1. Cu2Al3 in P-3m1, Cu randomly substituted for Al, Al-site fraction 10%, overall site fraction 6.0/100: DFT-PBEsol closest Cu···Cu contact 2.43 angstrom, minimum interatomic distance r_min for Cu-Al pairs 2.39 angstrom, closest Al···Al contact 2.71 angstrom